Relaxed structures from a DFT study of the reaction O-VCl3* + H2O → O-VCl2(OH)* + HCl (co-reactant's ligand exchange; following O-H* + VCl4 → O-VCl3* + HCl; the grafted V is bonded to one O and one OH of the surface) on α-cristobalite SiO2(101) with 4.9 single silanols per nm²

They can include metastable forms and reference structures, such as a clean host or a free molecule. Learned potentials proposed many of the starting structures, and made any amorphous part.

A slab (Cl3H17O65Si32V, net moment 1 μB), relaxed in r2SCAN+rVV10 with the first 40 atoms held:
118
Lattice="12.8567 0 0 -2.0524 12.6918 0 0 0 25" pbc="T T F"
H 7.08 2.814 6
H 3.353 5.987 6
H -0.375 9.16 6
H 8.755 12.333 6
H 1.73 0.184 6.474
H 10.859 3.357 6.474
H 7.132 6.53 6.474
H 3.405 9.703 6.474
O 5.86 1.102 7.332
O 2.133 4.275 7.332
O 11.262 7.448 7.332
O 7.535 10.621 7.332
Si 6.589 2.542 7.355
Si 2.862 5.715 7.355
Si -0.866 8.888 7.355
Si 8.264 12.061 7.355
Si 2.254 0.295 7.843
O 9.267 0.518 7.774
Si 11.383 3.467 7.843
O 5.539 3.691 7.774
Si 7.656 6.64 7.843
O 1.812 6.864 7.774
Si 3.929 9.813 7.843
O 10.941 10.037 7.774
O 0 2.816 7.898
O 9.129 5.989 7.898
O 5.402 9.162 7.898
O 1.675 12.335 7.898
Si 5.232 0.017 8.345
O 2.383 1.84 8.29
Si 1.505 3.19 8.345
O 11.512 5.013 8.29
Si 10.634 6.363 8.345
O 7.785 8.186 8.29
Si 6.907 9.536 8.345
O 4.058 11.358 8.29
O 7.806 2.577 8.414
O 4.078 5.75 8.414
O 0.351 8.923 8.414
O 9.481 12.096 8.414
Si 9.105 1.718 8.849
Si 5.382 4.894 8.848
Si 10.774 11.237 8.846
O 10.408 2.673 8.864
O 6.681 5.851 8.862
Si 1.651 8.064 8.853
O 2.95 9.024 8.864
O -0.774 12.188 8.867
O 5.253 0.656 9.83
O 1.526 3.786 9.848
O 10.667 7.011 9.82
O 6.919 10.191 9.82
O 8.909 1.127 10.338
O 5.217 4.318 10.346
O 1.474 7.477 10.348
O 10.523 10.654 10.327
O 9.316 5.268 11.225
O 5.519 8.474 11.209
O 1.785 11.668 11.235
Si 4.621 0.397 11.289
O 0.123 2.124 11.336
Si 0.905 3.541 11.317
Si 10.034 6.718 11.271
Si 6.288 9.896 11.271
O 8.97 7.872 11.64
O 3.604 1.588 11.678
O -0.107 4.748 11.667
O 5.249 11.065 11.679
Si 11.066 10.787 11.842
Si 9.442 1.297 11.857
Si 5.75 4.521 11.863
Si 1.981 7.663 11.877
O -0.31 10.143 11.912
O 10.904 0.637 12.033
O 7.22 3.896 12.074
O 3.459 7.059 12.093
O 9.589 2.853 12.258
O 5.857 6.081 12.258
O 2.089 9.234 12.253
Si 1.197 10.57 12.264
O -1.634 12.335 12.284
O 5.798 0.4 12.398
Si 12.434 1.021 12.388
O 2.084 3.565 12.43
Si 8.769 4.24 12.359
O 11.209 6.768 12.38
Si 5.001 7.446 12.357
O 7.465 9.908 12.376
O 8.396 0.529 12.823
Si 3.439 2.759 12.791
O 4.715 3.738 12.818
Si -0.339 5.908 12.777
O 0.952 6.877 12.841
Si 8.762 9.025 12.761
O 10.057 9.989 12.812
Si 5.067 12.238 12.777
O 1.299 11.271 13.734
O 8.966 4.914 13.825
O 5.191 8.153 13.811
O -0.218 1.672 13.865
H 9.861 4.881 14.189
O -0.723 5.252 14.215
H 6.079 8.108 14.192
O 8.383 8.369 14.198
O 3.356 2.139 14.293
O 4.79 11.625 14.265
H 4.883 10.674 14.395
H 8.866 7.59 14.488
H -0.081 1.066 14.604
H 2.51 1.816 14.636
H -0.181 4.534 14.553
H 4.345 0.861 15.117
H 3.373 12.395 15.232
Cl -0.591 9.753 15.416
V 1.022 11.27 15.444
O 4.58 0.038 15.595
Cl 1.702 0.2 16.173
Cl 2.349 10.09 16.706

A slab (Cl3H17O65Si32V, net moment 1 μB), relaxed in r2SCAN+rVV10 with the first 40 atoms held:
118
Lattice="12.8567 0 0 -2.0524 12.6918 0 0 0 25" pbc="T T F"
H 7.08 2.814 6
H 3.353 5.987 6
H -0.375 9.16 6
H 8.755 12.333 6
H 1.73 0.184 6.474
H 10.859 3.357 6.474
H 7.132 6.53 6.474
H 3.405 9.703 6.474
O 5.86 1.102 7.332
O 2.133 4.275 7.332
O 11.262 7.448 7.332
O 7.535 10.621 7.332
Si 6.589 2.542 7.355
Si 2.862 5.715 7.355
Si -0.866 8.888 7.355
Si 8.264 12.061 7.355
Si 2.254 0.295 7.843
O 9.267 0.518 7.774
Si 11.383 3.467 7.843
O 5.539 3.691 7.774
Si 7.656 6.64 7.843
O 1.812 6.864 7.774
Si 3.929 9.813 7.843
O 10.941 10.037 7.774
O 0 2.816 7.898
O 9.129 5.989 7.898
O 5.402 9.162 7.898
O 1.675 12.335 7.898
Si 5.232 0.017 8.345
O 2.383 1.84 8.29
Si 1.505 3.19 8.345
O 11.512 5.013 8.29
Si 10.634 6.363 8.345
O 7.785 8.186 8.29
Si 6.907 9.536 8.345
O 4.058 11.358 8.29
O 7.806 2.577 8.414
O 4.078 5.75 8.414
O 0.351 8.923 8.414
O 9.481 12.096 8.414
Si 9.108 1.721 8.845
Si 1.648 8.063 8.848
Si 10.774 11.237 8.848
O 10.409 2.676 8.863
Si 5.38 4.892 8.854
O 6.679 5.851 8.862
O 2.951 9.02 8.868
O -0.771 12.184 8.867
O 5.253 0.645 9.837
O 1.539 3.814 9.83
O 10.686 7.019 9.816
O 6.908 10.164 9.835
O 8.931 1.138 10.338
O 1.44 7.474 10.338
O 10.519 10.656 10.331
O 5.215 4.315 10.353
O 9.29 5.299 11.196
Si 4.651 0.386 11.31
O 0.202 2.095 11.295
Si 0.941 3.534 11.3
Si 10.048 6.726 11.262
O 5.551 8.48 11.32
Si 6.327 9.899 11.314
O 1.846 11.636 11.271
O 9.007 7.898 11.633
O 3.622 1.551 11.722
O -0.111 4.708 11.657
O 5.307 11.083 11.728
Si 9.5 1.345 11.84
Si 11.091 10.79 11.836
Si 5.747 4.493 11.875
Si 1.968 7.621 11.857
O -0.287 10.128 11.873
O 10.957 0.686 12.013
O 3.447 7.007 12.018
O 7.23 3.886 12.065
O 9.637 2.904 12.225
Si 8.773 4.264 12.335
O 5.847 6.054 12.285
O 2.094 9.186 12.276
Si 1.215 10.534 12.259
O -1.591 12.333 12.275
O 5.843 0.397 12.406
Si 12.495 1.029 12.383
O 2.133 3.6 12.385
O 11.218 6.735 12.379
Si 4.967 7.401 12.381
O 7.529 9.932 12.389
O 8.451 0.603 12.819
Si 3.429 2.736 12.826
O 4.738 3.688 12.839
Si -0.338 5.859 12.772
O 0.952 6.838 12.837
Si 8.812 9.029 12.778
O 10.117 9.985 12.839
Si 5.143 12.29 12.783
O 8.969 4.948 13.8
O 1.254 11.191 13.757
O -0.215 1.672 13.863
O 4.986 8.028 13.886
H 9.86 4.89 14.173
O -0.711 5.195 14.208
O 8.45 8.341 14.201
O 3.079 2.173 14.291
H 5.851 8.167 14.292
O 4.992 11.628 14.273
H 8.804 7.464 14.38
H 0.438 1.277 14.457
H -0.239 4.4 14.476
H 3.683 1.637 14.819
H 3.909 10.473 14.831
H 3.198 9.08 15.049
H 4.825 12.243 15
O 3.17 10.013 15.299
V 1.378 11.07 15.468
Cl -0.492 12.181 15.96
Cl 4.744 0.013 16.276
Cl 0.689 9.239 16.44

A slab (Cl3H17O65Si32V, net moment 1 μB), relaxed in r2SCAN+rVV10 with the first 40 atoms held:
118
Lattice="12.8567 0 0 -2.0524 12.6918 0 0 0 25" pbc="T T F"
H 7.08 2.814 6
H 3.353 5.987 6
H -0.375 9.16 6
H 8.755 12.333 6
H 1.73 0.184 6.474
H 10.859 3.357 6.474
H 7.132 6.53 6.474
H 3.405 9.703 6.474
O 5.86 1.102 7.332
O 2.133 4.275 7.332
O 11.262 7.448 7.332
O 7.535 10.621 7.332
Si 6.589 2.542 7.355
Si 2.862 5.715 7.355
Si -0.866 8.888 7.355
Si 8.264 12.061 7.355
Si 2.254 0.295 7.843
O 9.267 0.518 7.774
Si 11.383 3.467 7.843
O 5.539 3.691 7.774
Si 7.656 6.64 7.843
O 1.812 6.864 7.774
Si 3.929 9.813 7.843
O 10.941 10.037 7.774
O 0 2.816 7.898
O 9.129 5.989 7.898
O 5.402 9.162 7.898
O 1.675 12.335 7.898
Si 5.232 0.017 8.345
O 2.383 1.84 8.29
Si 1.505 3.19 8.345
O 11.512 5.013 8.29
Si 10.634 6.363 8.345
O 7.785 8.186 8.29
Si 6.907 9.536 8.345
O 4.058 11.358 8.29
O 7.806 2.577 8.414
O 4.078 5.75 8.414
O 0.351 8.923 8.414
O 9.481 12.096 8.414
Si 1.645 8.063 8.848
Si 10.776 11.238 8.846
Si 9.108 1.72 8.851
O 10.409 2.675 8.863
Si 5.378 4.894 8.857
O 6.681 5.848 8.863
O 2.952 9.016 8.868
O -0.771 12.186 8.866
O 5.266 0.642 9.834
O 1.549 3.818 9.83
O 10.668 7.01 9.819
O 6.931 10.147 9.841
O 1.403 7.476 10.332
O 10.529 10.666 10.331
O 8.935 1.146 10.351
O 5.194 4.344 10.367
O 0.176 2.077 11.226
O 9.277 5.285 11.212
Si 4.65 0.356 11.293
Si 0.916 3.516 11.279
Si 10.034 6.717 11.269
O 5.555 8.446 11.291
Si 6.341 9.862 11.314
O 1.862 11.602 11.25
O -0.138 4.681 11.646
O 8.994 7.888 11.647
O 3.606 1.52 11.677
O 5.307 11.048 11.699
Si 11.088 10.812 11.839
Si 9.462 1.338 11.872
Si 5.695 4.501 11.902
Si 1.935 7.606 11.851
O -0.29 10.159 11.896
O 3.416 6.979 11.962
O 10.934 0.715 12.077
O 7.182 3.908 12.086
O 9.562 2.895 12.282
O 2.068 9.162 12.286
Si 1.222 10.53 12.275
O -1.602 12.359 12.276
O 5.834 0.382 12.397
Si 12.484 1.054 12.364
O 2.083 3.535 12.399
Si 8.727 4.274 12.358
O 5.768 6.046 12.378
O 11.214 6.724 12.371
Si 4.917 7.419 12.364
O 7.512 9.88 12.421
O 8.428 0.544 12.828
Si 3.396 2.679 12.797
O 4.685 3.656 12.838
Si -0.358 5.832 12.767
O 0.945 6.79 12.83
Si 8.833 9.016 12.806
O 10.093 10.028 12.826
Si 5.115 12.238 12.769
O -0.18 1.743 13.826
O 8.9 4.983 13.815
O 4.98 8.218 13.782
O 1.313 11.238 13.751
H 0.685 1.632 14.241
O 3.064 2.033 14.245
H 9.797 5 14.176
O -0.734 5.146 14.192
H 8.527 7.391 14.301
O 8.682 8.339 14.261
O 4.844 11.629 14.267
H -0.371 4.273 14.374
H 4.987 10.685 14.405
H 4.523 7.861 14.548
H 3.662 1.373 14.626
H 3.507 12.264 15.106
Cl -0.208 9.229 15.293
V 1.233 10.867 15.452
O 2.661 12.583 15.517
Cl 2.887 9.67 16.276
H 4.922 0.128 16.428
Cl 0.143 12.087 16.894

A slab (Cl3H17O65Si32V, net moment 1 μB), relaxed in r2SCAN+rVV10 with the first 40 atoms held:
118
Lattice="12.8567 0 0 -2.0524 12.6918 0 0 0 25" pbc="T T F"
H 7.08 2.814 6
H 3.353 5.987 6
H -0.375 9.16 6
H 8.755 12.333 6
H 1.73 0.184 6.474
H 10.859 3.357 6.474
H 7.132 6.53 6.474
H 3.405 9.703 6.474
O 5.86 1.102 7.332
O 2.133 4.275 7.332
O 11.262 7.448 7.332
O 7.535 10.621 7.332
Si 6.589 2.542 7.355
Si 2.862 5.715 7.355
Si -0.866 8.888 7.355
Si 8.264 12.061 7.355
Si 2.254 0.294 7.843
O 9.266 0.518 7.774
Si 11.383 3.467 7.843
O 5.539 3.691 7.774
Si 7.656 6.64 7.843
O 1.812 6.864 7.774
Si 3.929 9.813 7.843
O 10.942 10.037 7.774
O 0 2.816 7.898
O 9.129 5.989 7.898
O 5.402 9.162 7.898
O 1.675 12.335 7.898
Si 5.232 0.017 8.345
O 2.383 1.84 8.29
Si 1.505 3.19 8.345
O 11.512 5.013 8.29
Si 10.634 6.363 8.345
O 7.785 8.186 8.29
Si 6.907 9.536 8.345
O 4.058 11.358 8.29
O 7.806 2.577 8.414
O 4.078 5.75 8.414
O 0.351 8.923 8.414
O 9.48 12.096 8.414
Si 9.108 1.721 8.846
Si 1.648 8.063 8.848
Si 10.774 11.237 8.848
O 10.409 2.676 8.863
Si 5.38 4.892 8.854
O 6.679 5.851 8.862
O 2.951 9.02 8.868
O -0.772 12.184 8.867
O 5.251 0.645 9.837
O 1.54 3.814 9.83
O 10.687 7.02 9.815
O 6.909 10.166 9.834
O 8.931 1.138 10.339
O 1.442 7.474 10.339
O 10.518 10.657 10.332
O 5.216 4.314 10.353
O 9.291 5.3 11.196
Si 4.651 0.39 11.312
O 0.204 2.096 11.296
Si 0.942 3.536 11.301
Si 10.049 6.727 11.262
O 5.547 8.484 11.315
Si 6.325 9.902 11.313
O 1.843 11.643 11.281
O 9.007 7.899 11.632
O 3.624 1.559 11.721
O -0.11 4.71 11.656
O 5.307 11.087 11.725
Si 9.5 1.345 11.841
Si 11.09 10.791 11.837
Si 5.748 4.497 11.875
Si 1.969 7.623 11.858
O -0.289 10.129 11.873
O 10.958 0.687 12.013
O 3.448 7.01 12.023
O 7.231 3.889 12.065
O 9.636 2.904 12.226
Si 8.774 4.265 12.336
O 5.849 6.059 12.279
O 2.093 9.188 12.274
Si 1.212 10.535 12.263
O -1.591 12.333 12.277
O 5.845 0.404 12.405
Si 12.495 1.031 12.384
O 2.133 3.605 12.386
O 11.218 6.738 12.378
Si 4.969 7.405 12.38
O 7.526 9.931 12.388
O 8.453 0.602 12.821
Si 3.43 2.743 12.827
O 4.738 3.696 12.841
Si -0.338 5.862 12.771
O 0.952 6.84 12.838
Si 8.81 9.03 12.777
O 10.114 9.986 12.839
Si 5.142 12.292 12.783
O 8.973 4.949 13.8
O 1.247 11.183 13.765
O -0.214 1.676 13.863
O 4.996 8.032 13.884
H 9.864 4.891 14.172
O -0.712 5.199 14.208
O 8.447 8.34 14.199
O 3.081 2.178 14.291
H 5.863 8.169 14.286
O 4.984 11.628 14.271
H 8.801 7.463 14.378
H 0.428 1.274 14.463
H -0.24 4.404 14.478
H 3.687 1.646 14.821
H 3.905 10.458 14.826
H 4.785 12.24 14.994
H 3.185 9.074 15.066
O 3.166 10.01 15.303
V 1.377 11.076 15.476
Cl -0.487 12.2 15.966
Cl 4.752 0.02 16.269
Cl 0.69 9.258 16.472

A slab (Cl2H16O65Si32V, net moment 1 μB), relaxed in r2SCAN+rVV10 with the first 40 atoms held:
116
Lattice="12.8567 0 0 -2.0524 12.6918 0 0 0 25" pbc="T T F"
H 7.08 2.814 6
H 3.353 5.987 6
H -0.375 9.16 6
H 8.755 12.333 6
H 1.73 0.184 6.474
H 10.859 3.357 6.474
H 7.132 6.53 6.474
H 3.405 9.703 6.474
O 5.86 1.102 7.332
O 2.133 4.275 7.332
O 11.262 7.448 7.332
O 7.535 10.621 7.332
Si 6.589 2.542 7.355
Si 2.862 5.715 7.355
Si -0.866 8.888 7.355
Si 8.264 12.061 7.355
Si 2.254 0.295 7.843
O 9.267 0.518 7.774
Si 11.383 3.467 7.843
O 5.539 3.691 7.774
Si 7.656 6.64 7.843
O 1.812 6.864 7.774
Si 3.929 9.813 7.843
O 10.941 10.037 7.774
O 0 2.816 7.898
O 9.129 5.989 7.898
O 5.402 9.162 7.898
O 1.675 12.335 7.898
Si 5.232 0.017 8.345
O 2.383 1.84 8.29
Si 1.505 3.19 8.345
O 11.512 5.013 8.29
Si 10.634 6.363 8.345
O 7.785 8.186 8.29
Si 6.907 9.536 8.345
O 4.058 11.358 8.29
O 7.806 2.577 8.414
O 4.078 5.75 8.414
O 0.351 8.923 8.414
O 9.481 12.096 8.414
Si 9.108 1.721 8.85
Si 1.649 8.063 8.848
O 10.408 2.678 8.862
Si 5.379 4.893 8.854
O 6.679 5.85 8.863
O 2.951 9.02 8.867
Si 10.776 11.237 8.85
O -0.773 12.187 8.865
O 5.247 0.642 9.836
O 1.536 3.828 9.825
O 10.667 7.017 9.817
O 6.914 10.166 9.829
O 8.939 1.147 10.348
O 1.445 7.469 10.337
O 10.543 10.663 10.341
O 5.201 4.328 10.358
O 0.132 2.131 11.244
O 9.207 5.353 11.211
Si 4.614 0.416 11.301
Si 0.885 3.564 11.274
Si 9.997 6.764 11.256
O 5.475 8.539 11.309
Si 6.275 9.951 11.291
O 1.769 11.691 11.293
O -0.152 4.754 11.614
O 8.981 7.967 11.602
O 5.276 11.172 11.626
O 3.601 1.622 11.652
Si 9.441 1.381 11.871
Si 5.694 4.536 11.889
Si 1.93 7.654 11.868
Si 11.062 10.838 11.863
O -0.322 10.187 11.998
O 10.904 0.749 12.116
O 7.167 3.926 12.124
O 3.405 7.044 12.092
O 9.569 2.95 12.226
O 2.059 9.222 12.249
O 5.803 6.105 12.271
Si 1.201 10.586 12.324
O -1.64 12.394 12.265
O 5.784 0.436 12.415
Si 12.456 1.093 12.379
O 2.047 3.601 12.398
Si 8.714 4.311 12.357
O 11.16 6.762 12.381
Si 4.933 7.456 12.383
O 7.455 9.966 12.39
Si -0.389 5.887 12.75
O 8.377 0.64 12.83
Si 3.375 2.763 12.786
O 4.651 3.754 12.846
O 0.891 6.877 12.83
Si 8.755 9.08 12.759
O 10.044 10.056 12.844
Si 5.082 12.302 12.768
O -0.182 1.769 13.843
O 8.938 4.995 13.818
O 1.352 11.193 13.829
O 5.031 8.095 13.89
H 0.705 1.692 14.221
O 3.02 2.11 14.227
H 9.839 4.947 14.17
O -0.755 5.187 14.171
H 5.921 8.279 14.221
O 8.386 8.362 14.168
O 4.915 11.51 14.17
H 8.746 7.485 14.341
H -0.335 4.348 14.384
H 3.646 1.537 14.685
H 3.865 9.063 14.876
H 4.727 12.012 14.971
V 2.038 10.66 15.364
O 3.252 9.455 15.543
Cl 2.761 12.543 16.284
Cl 0.314 9.988 16.482

A slab (Cl2H16O65Si32V, net moment 1 μB), relaxed in r2SCAN+rVV10 with the first 40 atoms held:
116
Lattice="12.8567 0 0 -2.0524 12.6918 0 0 0 25" pbc="T T F"
H 7.08 2.814 6
H 3.353 5.987 6
H -0.375 9.16 6
H 8.755 12.333 6
H 1.73 0.184 6.474
H 10.859 3.357 6.474
H 7.132 6.53 6.474
H 3.405 9.703 6.474
O 5.86 1.102 7.332
O 2.133 4.275 7.332
O 11.262 7.448 7.332
O 7.535 10.621 7.332
Si 6.589 2.542 7.355
Si 2.862 5.715 7.355
Si -0.866 8.888 7.355
Si 8.264 12.061 7.355
Si 2.254 0.295 7.843
O 9.267 0.518 7.774
Si 11.383 3.467 7.843
O 5.539 3.691 7.774
Si 7.656 6.64 7.843
O 1.812 6.864 7.774
Si 3.929 9.813 7.843
O 10.941 10.037 7.774
O 0 2.816 7.898
O 9.129 5.989 7.898
O 5.402 9.162 7.898
O 1.675 12.335 7.898
Si 5.232 0.017 8.345
O 2.383 1.84 8.29
Si 1.505 3.19 8.345
O 11.512 5.013 8.29
Si 10.634 6.363 8.345
O 7.785 8.186 8.29
Si 6.907 9.536 8.345
O 4.058 11.358 8.29
O 7.806 2.577 8.414
O 4.078 5.75 8.414
O 0.351 8.923 8.414
O 9.481 12.096 8.414
Si 1.65 8.063 8.849
Si 9.104 1.718 8.858
O 10.407 2.673 8.864
Si 5.378 4.893 8.854
O 6.68 5.848 8.862
O 2.95 9.023 8.864
Si 10.783 11.238 8.856
O -0.775 12.196 8.862
O 5.213 0.68 9.817
O 1.513 3.836 9.819
O 10.649 7.002 9.825
O 6.941 10.188 9.817
O 1.455 7.467 10.336
O 8.911 1.148 10.362
O 5.192 4.334 10.358
O 10.625 10.659 10.358
O 0.045 2.191 11.25
O 5.463 8.526 11.205
Si 6.258 9.935 11.249
Si 4.549 0.47 11.269
Si 0.83 3.608 11.257
O 9.207 5.34 11.258
Si 9.98 6.765 11.269
O 1.704 11.744 11.258
O 3.557 1.68 11.647
O -0.186 4.823 11.576
O 8.959 7.975 11.595
O 5.23 11.142 11.569
Si 9.379 1.347 11.904
Si 5.663 4.56 11.894
Si 1.932 7.692 11.866
Si 11.07 10.885 11.903
O 7.127 3.941 12.149
O 3.408 7.097 12.117
O 10.854 0.752 12.152
O 2.052 9.27 12.194
O -0.313 10.291 12.207
O 9.479 2.91 12.29
O 5.794 6.129 12.261
O -1.68 12.455 12.257
O 5.749 0.469 12.354
Si 12.401 1.141 12.389
O 1.989 3.653 12.379
Si 8.675 4.306 12.397
O 11.14 6.806 12.397
Si 4.949 7.498 12.357
O 7.406 9.958 12.386
Si 1.248 10.651 12.363
Si -0.397 5.933 12.74
Si 8.732 9.097 12.745
Si 4.987 12.27 12.698
O 8.332 0.531 12.844
Si 3.316 2.822 12.784
O 4.598 3.806 12.846
O 0.88 6.925 12.825
O 10.002 10.097 12.828
O 5.156 8.226 13.8
O 1.666 11.292 13.805
O -0.225 1.818 13.85
O 8.904 4.993 13.856
O 4.555 11.468 14.083
H 0.662 1.737 14.227
O 2.932 2.187 14.219
H 9.801 4.932 14.212
O -0.741 5.209 14.155
H 6.035 8.149 14.195
O 8.381 8.383 14.162
H 4.901 10.573 14.23
H 8.776 7.524 14.347
H -0.315 4.368 14.35
H 3.629 1.826 14.793
V 2.632 11.546 15.249
Cl 5.381 0.919 15.744
O 3.501 10.197 16.008
Cl 1.002 11.54 16.731
H 3.105 9.866 16.824

A slab (Cl2H16O65Si32V, net moment 1 μB), relaxed in r2SCAN+rVV10 with the first 40 atoms held:
116
Lattice="12.8567 0 0 -2.0524 12.6918 0 0 0 25" pbc="T T F"
H 7.08 2.814 6
H 3.353 5.987 6
H -0.375 9.16 6
H 8.755 12.333 6
H 1.73 0.184 6.474
H 10.859 3.357 6.474
H 7.132 6.53 6.474
H 3.405 9.703 6.474
O 5.86 1.102 7.332
O 2.133 4.275 7.332
O 11.262 7.448 7.332
O 7.535 10.621 7.332
Si 6.589 2.542 7.355
Si 2.862 5.715 7.355
Si -0.866 8.888 7.355
Si 8.264 12.061 7.355
Si 2.254 0.294 7.843
O 9.266 0.518 7.774
Si 11.383 3.467 7.843
O 5.539 3.691 7.774
Si 7.656 6.64 7.843
O 1.812 6.864 7.774
Si 3.929 9.813 7.843
O 10.942 10.037 7.774
O 0 2.816 7.898
O 9.129 5.989 7.898
O 5.402 9.162 7.898
O 1.675 12.335 7.898
Si 5.232 0.017 8.345
O 2.383 1.84 8.29
Si 1.505 3.19 8.345
O 11.512 5.013 8.29
Si 10.634 6.363 8.345
O 7.785 8.186 8.29
Si 6.907 9.536 8.345
O 4.058 11.358 8.29
O 7.806 2.577 8.414
O 4.078 5.75 8.414
O 0.351 8.923 8.414
O 9.48 12.096 8.414
Si 1.649 8.064 8.849
Si 9.108 1.72 8.85
O 10.408 2.677 8.862
Si 5.379 4.893 8.855
O 6.679 5.85 8.863
O 2.951 9.02 8.867
Si 10.776 11.237 8.85
O -0.773 12.187 8.866
O 5.248 0.643 9.835
O 1.535 3.829 9.826
O 10.666 7.018 9.817
O 6.914 10.168 9.828
O 8.94 1.144 10.348
O 1.446 7.47 10.338
O 10.543 10.661 10.339
O 5.202 4.329 10.359
O 0.132 2.134 11.249
O 9.209 5.354 11.215
Si 4.616 0.418 11.301
Si 0.887 3.566 11.276
Si 9.998 6.766 11.258
O 5.481 8.539 11.31
Si 6.277 9.952 11.291
O 1.773 11.692 11.295
O -0.148 4.758 11.618
O 8.982 7.968 11.607
O 5.277 11.171 11.627
O 3.604 1.623 11.653
Si 9.444 1.378 11.87
Si 5.697 4.536 11.891
Si 1.934 7.656 11.867
Si 11.066 10.837 11.86
O -0.318 10.186 11.991
O 10.907 0.747 12.116
O 7.169 3.925 12.124
O 3.409 7.044 12.088
O 9.571 2.948 12.221
O 2.065 9.223 12.247
O 5.806 6.104 12.273
Si 1.204 10.586 12.322
O -1.635 12.393 12.257
O 5.787 0.438 12.414
Si 12.458 1.091 12.38
O 2.05 3.603 12.398
Si 8.717 4.309 12.359
O 11.163 6.766 12.38
Si 4.936 7.456 12.385
O 7.46 9.972 12.389
O 8.38 0.638 12.83
Si 3.378 2.764 12.787
O 4.655 3.754 12.847
Si -0.385 5.893 12.751
O 0.896 6.88 12.832
Si 8.758 9.085 12.761
O 10.049 10.058 12.844
Si 5.084 12.302 12.769
O -0.179 1.756 13.848
O 8.943 4.986 13.822
O 1.35 11.19 13.829
O 5.031 8.096 13.891
H 0.708 1.682 14.223
O 3.022 2.111 14.228
H 9.844 4.939 14.171
O -0.756 5.201 14.176
H 5.921 8.278 14.224
O 8.383 8.376 14.172
O 4.916 11.512 14.171
H -0.31 4.382 14.415
H 8.763 7.513 14.366
H 3.648 1.54 14.688
H 3.861 9.075 14.886
H 4.726 12.016 14.971
V 2.038 10.671 15.366
O 3.251 9.466 15.555
Cl 2.762 12.562 16.273
Cl 0.316 10.01 16.494

A slab (Cl2H16O65Si32V, net moment 1 μB), relaxed in r2SCAN+rVV10 with the first 40 atoms held:
116
Lattice="12.8567 0 0 -2.0524 12.6918 0 0 0 25" pbc="T T F"
H 7.08 2.814 6
H 3.353 5.987 6
H -0.375 9.16 6
H 8.755 12.333 6
H 1.73 0.184 6.474
H 10.859 3.357 6.474
H 7.132 6.53 6.474
H 3.405 9.703 6.474
O 5.86 1.102 7.332
O 2.133 4.275 7.332
O 11.262 7.448 7.332
O 7.535 10.621 7.332
Si 6.589 2.542 7.355
Si 2.862 5.715 7.355
Si -0.866 8.888 7.355
Si 8.264 12.061 7.355
Si 2.254 0.295 7.843
O 9.267 0.518 7.774
Si 11.383 3.467 7.843
O 5.539 3.691 7.774
Si 7.656 6.64 7.843
O 1.812 6.864 7.774
Si 3.929 9.813 7.843
O 10.941 10.037 7.774
O 0 2.816 7.898
O 9.129 5.989 7.898
O 5.402 9.162 7.898
O 1.675 12.335 7.898
Si 5.232 0.017 8.345
O 2.383 1.84 8.29
Si 1.505 3.19 8.345
O 11.512 5.013 8.29
Si 10.634 6.363 8.345
O 7.785 8.186 8.29
Si 6.907 9.536 8.345
O 4.058 11.358 8.29
O 7.806 2.577 8.414
O 4.078 5.75 8.414
O 0.351 8.923 8.414
O 9.481 12.096 8.414
Si 9.11 1.721 8.847
Si 1.648 8.064 8.846
Si 10.775 11.237 8.85
O 10.408 2.68 8.861
Si 5.379 4.892 8.852
O 6.678 5.851 8.863
O 2.952 9.019 8.868
O -0.772 12.185 8.866
O 5.255 0.617 9.848
O 1.54 3.833 9.822
O 10.68 7.02 9.814
O 6.895 10.165 9.834
O 8.949 1.144 10.341
O 1.435 7.467 10.332
O 10.533 10.664 10.34
O 5.204 4.314 10.351
O 0.182 2.091 11.228
O 9.222 5.344 11.193
Si 4.645 0.383 11.324
Si 0.902 3.539 11.27
Si 10.015 6.753 11.253
O 5.492 8.535 11.337
Si 6.286 9.952 11.313
O 1.797 11.658 11.328
O -0.161 4.701 11.629
O 8.997 7.949 11.606
O 3.624 1.589 11.667
O 5.292 11.159 11.702
Si 9.468 1.38 11.858
Si 5.716 4.514 11.876
Si 1.937 7.62 11.857
Si 11.072 10.816 11.857
O 3.418 7.011 12.044
O -0.313 10.156 11.956
O 10.931 0.74 12.088
O 7.19 3.903 12.097
O 9.61 2.951 12.206
Si 8.734 4.298 12.337
O 5.826 6.083 12.255
O 2.06 9.18 12.278
Si 1.2 10.547 12.333
O -1.619 12.366 12.281
O 5.8 0.401 12.449
Si 12.481 1.071 12.367
O 2.073 3.591 12.384
O 11.18 6.739 12.375
Si 4.939 7.422 12.371
O 7.487 9.955 12.391
O 8.408 0.663 12.821
Si 3.397 2.75 12.775
O 4.678 3.734 12.84
Si -0.38 5.85 12.751
O 0.918 6.816 12.816
Si 8.776 9.061 12.766
O 10.071 10.03 12.85
Si 5.124 12.314 12.843
O -0.166 1.764 13.826
O 8.944 4.989 13.799
O 4.988 8.012 13.901
O 1.31 11.131 13.857
H 0.72 1.694 14.206
O 3.031 2.117 14.229
H 9.838 4.928 14.164
O -0.746 5.168 14.182
O 8.416 8.335 14.173
H 8.753 7.444 14.317
H 5.864 8.19 14.268
O 5.091 11.751 14.341
H -0.355 4.31 14.38
H 4.467 11.069 14.642
H 3.661 1.535 14.662
H 3.729 9.021 14.778
O 3.372 9.831 15.206
V 1.692 10.329 15.388
Cl 0.388 8.647 15.678
Cl 1.506 11.706 17.034
